When the (0 1 0) facet of Ca2PF (Pmmn, No. 59) (thickness t = 10.6 Å) is calculated with HSE12 (remark: doubtful: it includes the strain energy of another functional's geometry), the γ_surf is 0.85 J/m^2.
When a 2D sheet of TaSe2H (R3m, No. 160) (3-layer stack) is calculated with LAK, the calculated energy band gap is 2.25 eV.
When the (1 1 0) facet of intermetallic Mg2TiAu3 (P4/mmm, No. 123) (thickness t = 4.5 Å) is calculated with vdW-DF-C09, the net magnetic moment μ is 0.21 Bohr magnetons per atom.
We ran BEEF-vdW on Hf3Ti2S5Se5 (Cm, No. 8) (remark: doubtful: it includes the strain energy of another functional's geometry) and found that its E_form is -1.35 eV atom⁻¹.